Formula  Space group  System  Method  Remark  Substitutional energy [eV]
Mn4IrCoSi2  P-4m2  Rh substituting for Ir, 1 in 4  PBEsol  -  -0.11
TaLaBa2O6  R-3  point defect Cd_La, 1 in every 4 substituted  mBEEF  doubtful: it includes the strain energy of another functional's geometry  7.70
SiO2  C2/m  Ge substituting for O (site 8 of 8), 1 in 24  SCAN+rVV10  doubtful: it includes the strain energy of another functional's geometry  7.71
Ga4Pt13Y6  Im-3m  point defect Ag_Pt (6-fold site), 1 in every 26 substituted  r2SCAN  -  2.58